{"formula": "C8H18N2O4", "sg": "C2/m, no. 12", "xc": "rVV10", "mean electron effective mass [m_e]": 2.52}
{"formula": "AlAsO4", "sg": "C2221", "case": "-3% biaxial strain in the (001) plane, other dimensions held", "xc": "HLE16", "mean electron effective mass [m_e]": 0.88}
{"formula": "tetragonal CHN", "sg": "I4mm, no. 107", "case": "pressurized to 1 GPa", "xc": "MS-PBEl", "mean electron effective mass [m_e]": 1.03}
{"formula": "MgTiN2", "sg": "Pnma, no. 62", "xc": "DFT-r2SCAN", "mean electron effective mass [m_e]": 0.70}
{"formula": "RbAuH2S2", "sg": "Pm, no. 6", "xc": "DFT-r2SCAN", "mean electron effective mass [m_e]": 0.26}
{"formula": "C4H10N2S4", "sg": "P21/c, no. 14", "case": "strained +1.5% in shear between [010] and [001]", "xc": "DFT (LDA)", "mean electron effective mass [m_e]": 1.30}
{"formula": "BaAu2SiSe4", "sg": "I222", "xc": "LAK", "mean electron effective mass [m_e]": 0.29}
{"formula": "Ag2UF8", "sg": "I4/mmm", "xc": "MGGAC", "remark": "doubtful", "mean electron effective mass [m_e]": 3.50}
{"formula": "ScGe2BiTe5", "sg": "P3m1, no. 156", "case": "-3% equibiaxial strain in (0001), other strain components zero", "xc": "GLLB-SC", "mean electron effective mass [m_e]": 1.30}
{"formula": "Cu6SnMoS8", "sg": "F-43m, no. 216", "case": "strained +3.6% in shear between [110] and [001]", "xc": "DFT (LDA)", "remark": "doubtful: the differences between the cells may be largely numerical noise or rounding", "mean electron effective mass [m_e]": 0.19}
{"formula": "3R-Lu2CCl2", "xc": "rev-vdW-DF2", "mean electron effective mass [m_e]": 0.45}
{"formula": "Rb2Li2SeTe", "sg": "P4mm, no. 99", "xc": "DFT-r2SCAN", "mean electron effective mass [m_e]": 0.28}
{"formula": "C14H8N2", "sg": "P21, no. 4", "xc": "HSE06+D3(BJ)", "remark": "doubtful: this method may have relaxed the cell to another structure than the given one", "mean electron effective mass [m_e]": 2.12}
{"formula": "Y2GaAlN4", "sg": "C2/m, no. 12", "case": "-1% strain applied along the [010] axis", "xc": "TASK", "remark": "doubtful", "mean electron effective mass [m_e]": 0.38}
{"formula": "PbCaSn2O6", "sg": "P4/mmm, no. 123", "xc": "AM05", "mean electron effective mass [m_e]": 0.20}
{"formula": "YLa2O4Cl", "sg": "P4/mmm, no. 123", "xc": "DFT-PBEsol", "mean electron effective mass [m_e]": 0.60}
{"formula": "Ca2HfO4", "sg": "I4/mmm, no. 139", "xc": "BLYP", "mean electron effective mass [m_e]": 0.48}
{"formula": "RbKAgSb", "sg": "P-6m2, no. 187", "xc": "TASK", "mean electron effective mass [m_e]": 0.08}
{"formula": "GeSi13", "sg": "Cm", "xc": "DFT (LDA)", "remark": "doubtful", "mean electron effective mass [m_e]": 0.26}
{"formula": "LiLa2FeO6", "sg": "R-3, no. 148", "case": "+1.5% strain applied along the [0001] axis", "xc": "HISS", "remark": "not the ground state", "mean electron effective mass [m_e]": 1.46}
{"formula": "Mg4SSe2Te", "sg": "Aem2, no. 39", "xc": "mBJ", "mean electron effective mass [m_e]": 0.31}
{"formula": "MgMnBr6", "sg": "P312", "xc": "AM05", "remark": "doubtful: the gap is so narrow that the bands may be inverted", "mean electron effective mass [m_e]": 1.33}
{"formula": "In2GaAlO6", "sg": "Cm", "case": "+1% biaxial strain in the (010) plane", "xc": "DFT-PBEsol", "mean electron effective mass [m_e]": 0.22}
{"formula": "montroydite (mercuric oxide)", "sg": "Pnma, no. 62", "case": "+0.75% strain applied along the [100] axis", "xc": "r2SCAN+rVV10", "mean electron effective mass [m_e]": 1.18}
{"formula": "K4Au2PBi", "sg": "Amm2, no. 38", "xc": "LAK", "mean electron effective mass [m_e]": 0.41}
{"formula": "NaSbTe2", "sg": "R3m", "xc": "DFT-PBEsol", "mean electron effective mass [m_e]": 0.13}
{"formula": "CaSO4 (calcium sulfate)", "sg": "I41/a, no. 88", "xc": "PBEsol+D3(BJ)", "mean electron effective mass [m_e]": 1.17}
{"formula": "LiIrSi2O6", "sg": "R3, no. 146", "xc": "vdW-DF3-opt1", "mean electron effective mass [m_e]": 0.69}
{"formula": "NaAlSiSe4", "sg": "I-4, no. 82", "xc": "vdW-DF2", "mean electron effective mass [m_e]": 0.30}
{"formula": "BaCaRuInO6", "sg": "F-43m, no. 216", "xc": "SCAN", "remark": "not the ground state", "mean electron effective mass [m_e]": 1.62}
{"formula": "MgCN2 (magnesium cyanamide)", "sg": "R-3m, no. 166", "case": "-1% strain applied along the [0001] axis", "xc": "DFT-r2SCAN", "mean electron effective mass [m_e]": 0.95}
{"formula": "ZnNiO2", "sg": "Pmmm", "xc": "DFT-HSE06", "mean electron effective mass [m_e]": 0.26}